Computed values

Formula, Space group, Method, Result
Ca2Rh2Zn, "C2/c, #15", DFT (r2SCAN), Rh 4d PDOS per atom integrated over occupied states 8.9; band center ε_4d − EF of occupied Rh states -1.77 eV; Zn 3d PDOS per atom integrated over occupied states 10; band center ε_3d − EF of occupied Zn states -6.90 eV
Ca6GaSn2, "P-62m, #189", DFT (r2SCAN), Ga 4s PDOS per atom integrated over occupied states 1.6; band center ε_4s − EF of occupied Ga states -5.82 eV; Ga 4p PDOS per atom integrated over occupied states 3.8; band center ε_4p − EF of occupied Ga states -1.00 eV; Sn 5s PDOS per atom integrated over occupied states 1.7; band center ε_5s − EF of occupied Sn states -6.89 eV
CsCl-type erbium antimonide, -, r2SCAN+rVV10, Er 5d PDOS per atom integrated over occupied states 2.0; Sb 5s PDOS per atom integrated over occupied states 1.6; band center ε_5s − EF of occupied Sb states -9.47 eV; Sb 5p PDOS per atom integrated over occupied states 3.7; band center ε_5p − EF of occupied Sb states -2.74 eV
Sc4Ni2PtAu, "R-3m, #166", DFT (r2SCAN), Sc 3d PDOS per atom integrated over occupied states 1.9; band center ε_3d − EF of occupied Sc states -2.44 eV; Ni 3d PDOS per atom integrated over occupied states 8.9; band center ε_3d − EF of occupied Ni states -1.88 eV; Pt 5d PDOS per atom integrated over occupied states 8.9; band center ε_5d − EF of occupied Pt states -4.16 eV
Cs3YTh2Se6, "C2/m, #12", r2SCAN+rVV10, Se 4p PDOS per atom integrated over occupied states 4.7; band center ε_4p − EF of occupied Se states -4.07 eV
Mg2AgGa2Al2, "C2/m, #12", DFT (r2SCAN), Al 3p PDOS per atom integrated over occupied states 2.4; band center ε_3p − EF of occupied Al states -3.61 eV
MgAs2Te4, "R-3m, #166", r2SCAN+rVV10, Te 5p PDOS per atom integrated over occupied states 4.4; occupied Te 5p band centre relative to the VBM -2.52 eV
Co3Ni2Ga3, Pm, DFT (r2SCAN), Co 3d PDOS per atom integrated over occupied states 7.8; band center ε_3d − EF of occupied Co states -2.72 eV; Ni 3d PDOS per atom integrated over occupied states 8.9; band center ε_3d − EF of occupied Ni states -2.28 eV; Ga 4s PDOS per atom integrated over occupied states 1.2; band center ε_4s − EF of occupied Ga states -7.81 eV
Tl2Ba2CuO6, I4/mmm, r2SCAN+U, Tl 6s PDOS per atom integrated over occupied states 1.0; occupied Tl 6s band centre relative to the VBM -6.77 eV; Tl 6p PDOS per atom integrated over occupied states 0.7; occupied Tl 6p band centre relative to the VBM -4.33 eV; Ba 5p PDOS per atom integrated over occupied states 5.9; occupied Ba 5p band centre relative to the VBM -11.50 eV
ZrCo4Rh, "F-43m, #216", DFT (r2SCAN), Zr 4d PDOS per atom integrated over occupied states 3.2; band center ε_4d − EF of occupied Zr states -2.79 eV; Co 3d PDOS per atom integrated over occupied states 7.7; band center ε_3d − EF of occupied Co states -2.97 eV; Rh 4d PDOS per atom integrated over occupied states 8.3; band center ε_4d − EF of occupied Rh states -2.73 eV
AgMgVO4, "I-4, #82", DFT (r2SCAN), Ag 4d PDOS per atom integrated over occupied states 9.9; occupied Ag 4d band centre relative to the VBM -1.33 eV; V 3d PDOS per atom integrated over occupied states 3.0; occupied V 3d band centre relative to the VBM -3.92 eV; O 2p PDOS per atom integrated over occupied states 5.0; occupied O 2p band centre relative to the VBM -2.94 eV
CsIn2PuCl6, C2, r2SCAN+U, Pu 5f PDOS per atom integrated over occupied states 5.2; occupied Pu 5f band centre relative to the VBM -0.55 eV; Cl 3p PDOS per atom integrated over occupied states 5.4; occupied Cl 3p band centre relative to the VBM -2.72 eV
Ba3RhGa3, "C2/m, #12", DFT (r2SCAN), Ba 5p PDOS per atom integrated over occupied states 5.9; band center ε_5p − EF of occupied Ba states -13.97 eV; Rh 4d PDOS per atom integrated over occupied states 8.6; band center ε_4d − EF of occupied Rh states -2.14 eV; Ga 4s PDOS per atom integrated over occupied states 1.5; band center ε_4s − EF of occupied Ga states -5.86 eV
Pd4Au2Bi3, "C2/m, #12", DFT (r2SCAN), Pd 4d PDOS per atom integrated over occupied states 9.4; band center ε_4d − EF of occupied Pd states -2.94 eV; Au 5d PDOS per atom integrated over occupied states 9.7; band center ε_5d − EF of occupied Au states -4.31 eV; Bi 6s PDOS per atom integrated over occupied states 1.8; band center ε_6s − EF of occupied Bi states -11.14 eV
BaCuAgSb2, P4/nmm, r2SCAN+rVV10, Ba 5p PDOS per atom integrated over occupied states 6.0; band center ε_5p − EF of occupied Ba states -13.53 eV; Cu 3d PDOS per atom integrated over occupied states 9.8; band center ε_3d − EF of occupied Cu states -3.13 eV; Ag 4d PDOS per atom integrated over occupied states 9.9; band center ε_4d − EF of occupied Ag states -4.73 eV
Sr4Au, I4/m, DFT (r2SCAN), Au 5d PDOS per atom integrated over occupied states 9.9; band center ε_5d − EF of occupied Au states -4.52 eV